## CuCr$_{5}$Se$_{8}$ (F$\bar{4}$3m), under biaxial strain of +2.4% in the (001) plane
MACE-MPA-0 (machine-learned potential) results
average volume per atom: 21 Å^3/atom

## TaNbRu$_{3}$ (I4mm)
PBEsol results
computed bandgap energy: 0.0 eV

## GaAl$_{3}$BN$_{5}$ (R3m), at the lattice parameters of InAl$_{3}$BN$_{5}$
TASK results
hole effective mass m$_{h}$* harmonically averaged over directions: 0.648 m0

## PdPbS (Pca21)
BEEF-vdW results
density of states within about 0.4 eV of the Fermi energy: 0.357 states/eV per atom

## MgY2Te4 (R-3m)
r2SCAN+D3(BJ) results
bulk modulus: 30 GPa

## FeBr3 (R-3), at 2 GPa
mBEEF results
magnetic moment: 0.0 μB/atom

## Ta$_{3}$WTi$_{2}$C$_{6}$ (P$\bar{3}$m1)
PBEsol results
remark: without LO-TO splitting
maximum zone-center phonon frequency (no LO-TO splitting): 704 cm⁻¹

## GeO2 (I41/amd)
SevenNet-l3i5 (machine-learned potential) results
formation energy per atom: -1.5 eV atom⁻¹
experiment: GeO2 (phase not stated): formation enthalpy = -131.7 kcal/mol (298 K)

## CaTiAs2O8 (C2/m), on the lattice of CaTiP2O8
sX-LDA results
computed min. direct gap: 4.055 eV

## Mg2HgZnSeTe3 (Pmm2)
TASK results
hole effective mass m$_{h}$* harmonically averaged over directions: 0.405 m0

## TaMo6Cr (C2/m), C2/m order
MACE-MPA-0 (machine-learned potential) results
Voigt–Reuss–Hill shear modulus: 103.7 GPa
Young's modulus E in the Hill approximation: 278.5 GPa
maximum phonon frequency at Γ (simulation cell): 249.6 cm⁻¹
energy per atom referenced to the Cmmm atomic arrangement: -4.331 meV per atom
VRH Poisson's ratio: 0.342
polycrystalline P-wave velocity: 6.338 km/s

## MgZn5S3Te3 (P3m1)
PET-OMAD-S+D3(BJ) (machine-learned potential) results
formation energy per atom: -0.6 eV atom⁻¹

## YCuPbS$_{3}$ (P2$_{1}$/m)
PBEsol results
remark: doubtful: it relaxed to a cell whose proportions differ from the given one's by over 8%
average volume per atom: 21 Å^3/atom

## TaZnAl2 (I4/mmm)
PBEsol results
lowest optical-branch frequency at the BZ center (negative for an imaginary mode): 92.96 cm⁻¹

## NpN (neptunium nitride) (P6$_{3}$mc)
r2SCAN+SOC results
density of states within about 0.2 eV of the Fermi energy: 0.496 states/eV per atom
largest on-site spin moment: 3.596 Bohr magnetons
maximum absolute local orbital moment: 1.485 Bohr magnetons
experiment: NpN (Fm-3m): ordered moment = 1.4 μB (for Np)

## Ge3SiC6 (R3m)
rev-vdW-DF2 results
computed bandgap energy: 0.0 eV

## Ni$_{3}$AuSn$_{2}$Sb (Cm)
PBEsol+DMFT results
max. long-lived d moment (PM state): 0.065 Bohr magnetons
largest instantaneous d-shell magnetic moment: 0.968 Bohr magnetons
quasiparticle mass enhancement: 1.216

## ZnHg$_{2}$SSe$_{2}$ (Cmc2$_{1}$)
PBEsol results
lowest optical-branch frequency at the BZ center (negative for an imaginary mode): 24.99 cm⁻¹

## famatinite-type In$_{0.75}$Ga$_{0.25}$As (I$\bar{4}$2m), +3% strain applied along the [001] axis
PET-OMat-S (machine-learned potential) results
average volume per atom: 28 Å^3/atom

## CuVO3 (Im-3), -1% biaxial strain in the (001) plane
PBEsol results
average volume per atom: 9 Å^3/atom

## CuAl$_{2}$GeO$_{6}$ (P$\bar{3}$m1)
r2SCAN+D3(BJ) results
crystal density: 4.603 g/cc
average nearest-neighbor distance ⟨d$_{NN}$⟩: 1.836 Å
unit-cell parameter a: 2.971 Å
cell length c: 13.51 Å
mean Cu-site bond distance (CN = 6): 2.049 Å

## Tl$_{2}$GeTe (I$\bar{4}$2d)
PBEsol results
formation energy per atom: 0.1 eV atom⁻¹

## TaRhCu$_{4}$ (F$\bar{4}$3m)
r²SCAN results
average volume per atom: 13 Å^3/atom

## KClF$_{6}$ (R$\bar{3}$m), under biaxial strain of +1.6% in the (11$\bar{2}$0) plane
PBEsol results
strain energy: -0.056 meV per atom
direction-averaged in-plane stress σ$_{ip}$ (positive for tension): 0.471 GPa